At the r2SCAN+rVV10 level, a shorted capacitor of polar (Pca21) Hf0.5Zr0.5O2 (001) between RuAl(110) electrodes (8 cation planes thick, ordered alloy, CsCl-type RuAl strained to fit the film, abrupt single-domain model, polarization counted from cubic fluorite, with 1/2 H added for each outermost cation at its top interface, polarized away from the top interface, at the interface that the polarization points toward) (remark: not checked against measurements; the film reconstructed here) shows a distance from the film's outermost cations to the electrode's first plane of 2.43 Å, a buckling of the electrode's first plane of 0.49 Å, a Bader charge of the nearer half of the electrode of 0.46 e/nm², a mean Bader charge of the film's outermost O of -1.38 e and a greatest height of the film's O beyond its outermost cations of 0.92 Å.